DFT results

- vacuum-separated ZrO$_2$ (100) slab containing 6 cation planes and constructed from the antipolar orthorhombic structure (space group Pbca), top and bottom surfaces each with 1 NH$_3$ added per 27 Å², Miller indices of the 10.1 × 5.3 × 5.1 Å cell: r2SCAN+rVV10 (remark: not checked against measurements) distance between cation planes 1 and 2, counting inward from the surface (average of top and bottom faces) 2.282 Å, distance between cation planes 2 and 3, counting inward from the surface (average of top and bottom faces) 2.713 Å, distance between cation planes 3 and 4, counting inward from the surface (average of top and bottom faces) 2.320 Å
- α-quartz SiO$_2$ in P3$_2$21, no. 154, Au dopant on a Si site, charge -2, spin 1/2, about C1 symmetry, nucleus: O with 1 Si at 1.57 Å and 1 Au at 1.97 Å, 1.97 Å from the atom with the most spin, the lower in isotropic coupling's size of 2 such: HSE06 hybrid DFT ¹⁷O HFC principal value A$_{ii}$ (lowest in magnitude) -1.80 MHz, principal component of A(¹⁷O) with the second-largest magnitude -2.43 MHz, ¹⁷O HFC principal value A$_{ii}$ (greatest in magnitude) -31.7 MHz, core-polarisation term of the isotropic ¹⁷O HFCC 7.06 MHz
- antiparallel bilayer of SnS2 on GaS sliding from AbbA BaC to AbbA CbA stacking, sites labeled bottom to top, uppercase for anions and lowercase for cations, strained to the same lattice parameter: DFT-LDA (remark: not checked against measurements) in-plane lattice constant 3.572 Å, change in the electrostatic potential offset (upper vacuum plateau minus lower) 17.6 mV, 2D switchable OOP polarization (half the absolute change in dipole moment per area) 0.078 pC/m, sliding barrier (out of AbbA CbA stacking) 16.47 meV per unit cell, sliding barrier per area (out of AbbA CbA stacking) 1.491 meV/Å², sliding barrier (out of AbbA BaC stacking) 14.99 meV per unit cell
- fcc Cu(111) / fluorite PtAl2(110) junction, sequence from the lowest layer up, 14:3 near-coincidence of surface cells, strains within 2.4%, 4° rotation between one crystal's close-packed rows and the next's: LAK + Landauer transport (remark: the same calculation in r2SCAN missed its lab check on sharp joins of pure metals; an idealized interface) resistance–area product (RA) 0.441 fΩ m², ⟨R⟩ for electrons impinging from the bottom Cu lead 38.9 %, mean backscattering probability for electrons from the upper PtAl$_2$ 21.4 %, Landauer G/A 0.6833 ×10¹⁵ S/m²
- a-InGaZnO (In:Ga:Zn = 2:1:1), O atom (bonded to 2 In and 1 Zn; 3.96 Å from the defect) at interstitial H (charge +1; as a hydroxyl; nearest metals Zn at 2.4 Å, Ga at 2.5 Å, In at 2.7 Å, Zn at 2.8 Å and Ga at 3.1 Å): HSE06 on r2SCAN geometries (remark: such values missed their lab check; a learned potential made the glass; the sign means little, as η is near 1) electric quadrupole coupling constant C_Q of the O-17 nucleus -2.90 MHz
- Si in Fd-3m, no. 227, decohesion at a (111) layer of interstitial hydrogen atoms, H coverage 1.95 atoms nm⁻² or 1 per 4 primitive 1×1 cells, no net cell charge, cleavage through a 2.36 Å interlayer gap: PBEsol on rescaled r2SCAN geometries (remark: not checked against measurements; may be of another magnetic state) change in rigid work of separation per H atom relative to the pure crystal -2.23 eV, peak cohesive stress in unrelaxed cleavage, approximated by the stress at r2SCAN's peak-stress opening 17.6 GPa, estimated change in peak cohesive stress (σ$_{max}$ − σ$_{max}$,pure)/σ$_{max}$,pure at the r2SCAN peak-traction opening -17.7 %
- Cr adatom on a free-standing 1T-PtSe$_2$ monolayer containing a single top-layer Se vacancy: HSE06+rVV10 on r2SCAN+rVV10 geometries (remark: not checked against measurements) activation energy for passing through the sheet from above, starting from the landing site 2.15 eV, through-sheet diffusion barrier from below, starting at the landing site 0.31 eV
- AlHBr2 adsorbed on Al/Sc-terminated Al3Sc(111): RPBE//rev-vdW-DF2 (remark: the same calculation in rev-vdW-DF2 missed its lab check on binding energies; some starts fell apart, so it may be short-lived) harmonic Gibbs free energy of adsorption at 10 Pa and 200 °C 0.22 eV, harmonic Gibbs free energy of adsorption at 10 Pa and 300 °C 0.47 eV, harmonic Gibbs free energy of adsorption at 10 Pa and 400 °C 0.72 eV
- aqueous-phase hydrolysis of the In-N linkage by water in the In(OH)F(H$_2$O)-NHIn(OH)$_2$(H$_2$O) cluster representing InN, hydrolysis in pure water, 3 additional explicit water molecules: PBE0-D3(BJ)/SMD//B3LYP-D4 (remark: this method missed its lab check; the metal has fewer neighbors than in many solids, so may react far more easily than its film; the metal may hold too few waters; ωB97M-V's barriers on metals are below measured ones; forms with a further bridge, which can be much lower, were left out) Gibbs free energy of activation ΔG‡ at 25 °C for the greatest climb from the reactants or any previously reached minimum 63.3 kJ/mol, log10 k (Eyring, per bond, k in s⁻¹, 25 °C, pure water) 1.7
- the aqueous cleavage of the Si-O bond of Si(OSiH3)F2-OSiH3 (a cluster model of SiO2) by OH⁻ with N(CH3)4⁺, 3 further explicit waters, etchant at 1 mol/L, its parts already together, an alternative to the lowest path found, associative path: LC-ωPBE-D3(BJ)/SMD//B3LYP-D4 (remark: this method missed its lab check) Gibbs free energy of activation ΔG‡ at 25 °C for the greatest climb from the reactants or any previously reached minimum 67.4 kJ/mol
- ZrN in Fm-3m, no. 225: RPBE on rescaled r2SCAN geometries (remark: not checked against measurements) bulk Sharvin conductance per unit area in the [001] direction at room temperature 1.03 ×10¹⁵ S/m²
- a-InGaZnO (In:Ga:Zn = 1:3:2), Ga atom (bonded to 4 O; 3.93 Å from the defect) at an O vacancy holding one H (charge -1; as H on metal; the missing O was bonded to 3 Ga; nearest metals Ga at 1.6 Å, Ga at 1.8 Å, Ga at 2.1 Å, Ga at 3.4 Å and Ga at 3.6 Å): HSE06 on r2SCAN geometries (remark: such values missed their lab check; a learned potential made the glass; metals trap two of the electrons, and in HSE06 such forms are almost never as stable as charge +1) C_Q (e²qQ/h) of ⁷¹Ga 13.3 MHz
- monoclinic ZrO$_2$, space group P21/c, with Ge substituted on 6.25% of the cation sublattice, zero stress, one Zr$_{30}$Ge$_2$O$_{64}$ special quasirandom structure (SQS): r2SCAN+rVV10 average AIM (Bader) charge of Ge 2.52 e, average AIM (Bader) charge of Zr 2.68 e, average AIM (Bader) charge of O -1.34 e
- isolated slab with 5 metal-atom layers built from bulk ferroelectric Pca21 HfO$_2$ in the (111) orientation, c-axis polarization, substitution of 2 F for one O on both sides of the slab (2 per side, cell area 45 Å²): r2SCAN+rVV10 (remark: not checked against measurements; it may have no barrier to the lower form; only metastable) interlayer spacing between cation layers 1 and 2 (numbered from the positively polarized surface) 3.077 Å, interlayer spacing between cation layers 2 and 3 (numbered from the positively polarized surface) 2.955 Å, interlayer spacing between cation layers 3 and 4 (numbered from the positively polarized surface) 2.966 Å, interlayer spacing between cation layers 4 and 5 (numbered from the positively polarized surface) 2.975 Å
- clean Si(001)-2×1, with one As atom just under the site, reaction SiH4(g) → SiH3* + H* (dissociative adsorption) at the two atoms of one dimer (bare Si and bare Si), 2.36 nm² cell: RPBE//r2SCAN+rVV10 (remark: r2SCAN+rVV10 missed its lab check on barriers; its electronic state is in doubt) activation barrier from the adsorbed state 0.21 eV, transition-state energy relative to the separated reactants 0.42 eV, activation energy for the back reaction 1.91 eV, max(E$_j$ − E$_i$) over all states i and later states j of the reaction path 0.42 eV
- interstitial oxygen in amorphous indium gallium oxide (In:Ga = 1:5), at a site where it rests at charge 0 as a peroxide ion, with O bonded to Ga at 1.88 Å, In at 2.13 Å, and O bonded to Ga at 1.96 Å, Ga at 1.98 Å, Fermi level at the conduction band minimum, against ½O2: DD-PBE0 (remark: a learned potential made the glass; not checked against measurements, and a related check on crystals missed; a single hole may be bound too weakly; one site in one model) ΔE$_f$ (charge -1) -0.74 eV
- GaF$_3$(01-12) at its fivefold site, reaction Ga* + 3 F* + Si(CH3)3(OCH3)(g) → Ga vacancy + GaF2(OCH3)(g) + SiF(CH3)3(g) at a top Ga atom (originally bonded to 5 F), 2.01 nm² slab cell: r2SCAN+rVV10 (remark: this method missed its lab check on which materials etch) overall reaction energy, normalised to the number of atoms removed 4.42 eV
- amorphous Ga2O3, O atom (bonded to 3 Ga; 3.57 Å from the defect) at an O vacancy (charge +2; the missing O was bonded to 3 Ga; nearest metals Ga at 2.3 Å, Ga at 2.4 Å, Ga at 2.7 Å, Ga at 3.0 Å and Ga at 3.3 Å): LAK on r2SCAN geometries (remark: such values missed their lab check; a learned potential made the glass) electric quadrupole coupling constant C_Q of the O-17 nucleus 5.78 MHz
- 3L-WS$_2$ with AbA/CaC/AbA stacking order, stacking read from the bottom up, capitals denote anions, doped in a symmetric double-gate geometry, carrier temperature 300 K, ions clamped, steps taken as upper minus lower vacuum after extrapolating each to halfway between the outermost atomic planes: rev-vdW-DF2 (remark: the same calculation in r2SCAN+rVV10 missed its lab check) potential step at a hole density of 3×10¹³ cm⁻² 0.0 mV, potential step at a hole density of 1×10¹³ cm⁻² 0.0 mV, potential step at a hole density of 0.3×10¹³ cm⁻² 0.0 mV, electrostatic potential step without doping 0.0 mV, out-of-plane potential step at electron sheet concentration n$_s$ = 0.3×10¹³ cm⁻² 0.0 mV, out-of-plane potential step at electron sheet concentration n$_s$ = 1×10¹³ cm⁻² 0.0 mV
- reactant complex of the gas-phase reaction Al(CH3CH(CH3)O)(CH3)2 + Si(OH)3(Si(OH)3) → Al(Si(OH)3)(CH3)2 + Si(OH)3(OCH(CH3)2), singlet; second reactant: a molecular model of an oxygen vacancy, which is an Si-Si bond; surface modeled: silica: r2SCAN-D4//ωB97X-D3(BJ) (remark: not checked against measurements) enthalpy minus the summed enthalpies of the isolated reactants, all at 298 K -121.5 kJ/mol
- bare TiN(100), reaction Ru(EtCp)(dmpd) → Ru(dmpd)* + EtCp* (Ru(EtCp)(dmpd) = (2,4-dimethylpentadienyl)(ethylcyclopentadienyl)ruthenium) at a full inhibitor layer of butanal (bound by butanal → C4H7O* + ½ H2; 5.6 per nm²), less one molecule per cell,, 1.78 nm² cell, gas at 10 Pa: transition-state theory on optB88-vdW//r2SCAN+rVV10 (remark: not checked against measurements; a structure isn't fully relaxed; a surface atom is drawn up, over an unknown barrier; from a constrained structure, not a true saddle; its electronic state is in doubt; the final products' energy is unknown; with estimated vibrations) log10 of the net rate per site in s⁻¹ at 150 °C, ignoring competing reactions -71.2, log10 of the net rate per site in s⁻¹ at 250 °C, ignoring competing reactions -57.8, log10 of the net rate per site in s⁻¹ at 350 °C, ignoring competing reactions -48.7
- LiIrIn2 in Fm-3m, averaged over orientations, single crystal with fully diffuse surfaces: PBEsol + a Boltzmann size-effect model (remark: not checked against measurements; its bulk resistivity comes from a calculation that missed its lab check) resistivity at 295 K for a film thickness of 5 nm 17.8 μΩ cm, resistivity at 295 K for a film thickness of 10 nm 13.4 μΩ cm, resistivity at 295 K for a film thickness of 20 nm 11.0 μΩ cm, resistivity at 295 K for a film thickness of 50 nm 9.60 μΩ cm
- amorphous InGaZnO4, O atom (bonded to 1 In, 1 Ga and 1 Zn; 2.77 Å from the defect) at an O vacancy holding one H (charge +1; as H on metal; the missing O was bonded to 1 In, 1 Ga and 1 Zn; nearest metals Ga at 2.0 Å, Zn at 2.0 Å, In at 2.5 Å, Zn at 3.2 Å and In at 3.4 Å): HSE06 on r2SCAN geometries (remark: such values missed their lab check; a learned potential made the glass) electric quadrupole coupling constant C_Q of the O-17 nucleus 4.38 MHz
- single Mo adatom on 1 ML pseudomorphic W/Ta(110): r2SCAN+rVV10 (remark: the added element's arrangement is assumed) adatom–W bond length (shortest) at the lowest-barrier diffusion transition state 2.37 Å, adatom height at the transition state of the easiest hop, relative to the clean surface's outermost atom 1.81 Å, Bader charge at the saddle point for the most favorable hop -0.05 e, magnitude of the adatom's Hirshfeld spin moment at the transition state of the lowest-barrier hop 0.00 Bohr magnetons